pyrite-type GeN2 / GGA-PBEsol / electron band mass 0.51 mₑ
Ca2HgO3 (calcium mercury oxide) in P-3m1 / LDA / electron band mass 0.36 mₑ